First-principles data

According to r2SCAN meta-GGA, Sr4CdO5 (I4/m) has a shear modulus of 54 GPa and a Young's modulus E of 137 GPa.
At the r2SCAN+U+rVV10 level, AgFe$_{2}$Cl$_{6}$ (C2) shows a shear modulus of 6 GPa and a Young's modulus E of 17 GPa.
At the r2SCAN+rVV10 level, Cu$_{2}$CdGeS$_{4}$ (Pc) shows a shear modulus of 29 GPa and a Young's modulus E of 77 GPa.
According to r2SCAN meta-GGA, YMg$_{2}$Rh$_{3}$ (P-3m1) has a shear modulus of 54 GPa and a Young's modulus E of 141 GPa.
According to r2SCAN meta-GGA, Sc$_{2}$CuGe (P2$_{1}$/m) has a shear modulus of 54 GPa and a Young's modulus E of 136 GPa.
According to r2SCAN+D4, beta-GaSe has a shear modulus of 19 GPa and a Young's modulus E of 47 GPa.
At the r2SCAN meta-GGA level, V5Ge2B (I4/mcm) shows a shear modulus of 124 GPa and a Young's modulus E of 309 GPa.
At the r2SCAN+rVV10 level, Sm$_{2}$Cu$_{2}$Cd (P4/mbm) shows a shear modulus of 19 GPa and a Young's modulus E of 53 GPa.
According to r2SCAN meta-GGA, Fe$_{2}$ScSe$_{4}$ (P-1) has a shear modulus of 27 GPa and a Young's modulus E of 68 GPa.
At the r2SCAN+rVV10 level, CsSnSe$_{3}$ (P-1) shows a shear modulus of 10 GPa and a Young's modulus E of 26 GPa.
According to r2SCAN meta-GGA, MnCoAl$_{2}$ (I4/mmm) has a shear modulus of 84 GPa and a Young's modulus E of 210 GPa.
According to r2SCAN meta-GGA, MnFe$_{3}$P$_{2}$ (Pm) has a shear modulus of 92 GPa and a Young's modulus E of 230 GPa.
At the r2SCAN meta-GGA level, SrNiGe3 (I4mm) shows a shear modulus of 46 GPa and a Young's modulus E of 116 GPa.
At the r2SCAN meta-GGA level, Sc$_{4}$N (C2/c) shows a shear modulus of 38 GPa and a Young's modulus E of 98 GPa.
At the r2SCAN+U level, Ca$_{3}$CuNi$_{4}$(SO$_{4}$)$_{8}$ (P-1) shows a shear modulus of 38 GPa and a Young's modulus E of 96 GPa.
According to DFT-LDA, AlSb (F-43m) has a shear modulus of 30 GPa and a Young's modulus E of 77 GPa. In the lab, it shows a shear modulus of 33 GPa (polycrystal, 298 K) and a Young's modulus of 79.4 GPa (zincblende, isotropic polycrystal average).
At the DFT (PBEsol) level, B2 ScZn (Pm-3m) shows a shear modulus of 49 GPa and a Young's modulus E of 122 GPa.
According to r2SCAN meta-GGA, Sc2N (P-3m1) has a shear modulus of 52 GPa and a Young's modulus E of 134 GPa.
According to r2SCAN meta-GGA, BaPd4P2 (Cmmm) has a shear modulus of 23 GPa and a Young's modulus E of 62 GPa.
At the DFT (PBEsol) level, Sc$_{10}$As$_{3}$Te$_{3}$ (P-62m) shows a shear modulus of 48 GPa and a Young's modulus E of 122 GPa.
According to r2SCAN meta-GGA, Ti$_{63}$Bi (Fmm2) has a shear modulus of 48 GPa and a Young's modulus E of 128 GPa.
At the r2SCAN+rVV10 level, NdGaGe$_{2}$O$_{7}$ (P2$_{1}$/c) shows a shear modulus of 63 GPa and a Young's modulus E of 166 GPa.
At the r2SCAN+rVV10 level, Bi2GeSe4 (R3m) shows a shear modulus of 22 GPa and a Young's modulus E of 54 GPa.
At the r2SCAN meta-GGA level, Gd$_{3}$Pd$_{2}$In$_{3}$ (P-62m) shows a shear modulus of 32 GPa and a Young's modulus E of 84 GPa.
According to r2SCAN meta-GGA, Zr$_{5}$Zn$_{4}$ (P6$_{3}$/mcm) has a shear modulus of 47 GPa and a Young's modulus E of 122 GPa.
According to r2SCAN+rVV10, Ca4Cd3Pb (I4/mmm) has a shear modulus of 27 GPa and a Young's modulus E of 65 GPa.
At the r2SCAN meta-GGA level, Zr$_{5}$GaSn$_{3}$ (P6$_{3}$/mcm) shows a shear modulus of 75 GPa and a Young's modulus E of 186 GPa.
According to r2SCAN meta-GGA, Ho3ScO6 (R-3) has a shear modulus of 71 GPa and a Young's modulus E of 186 GPa.
At the r2SCAN meta-GGA level, La$_{6}$Zn$_{2}$O$_{10}$(O$_{2}$) (Cm) shows a shear modulus of 35 GPa and a Young's modulus E of 96 GPa.
According to r2SCAN meta-GGA, Dy2Cd3 (Cmcm) has a shear modulus of 30 GPa and a Young's modulus E of 76 GPa.
According to r2SCAN meta-GGA, Nb$_{4}$Al$_{2}$C (Fd-3m) has a shear modulus of 102 GPa and a Young's modulus E of 260 GPa.
At the r2SCAN meta-GGA level, Ti3AgN (Pm-3m, no. 221) shows a shear modulus of 100 GPa.